DFT results

Task: estimate the r2SCAN+rVV10 result for a free-standing (111) film of 8 cation layers cut from polar orthorhombic (Pca21) ZrO2 (polar axis c, with 1 × (F⁻ added on the positive face and O replaced by F on the negative face) per 46 Å² cell) (remark: not checked against measurements).
Answer: avg. cation Bader charge, cation layer no. 7 from positive polar face 2.68 e and avg. cation Bader charge, cation layer no. 8 from positive polar face 2.66 e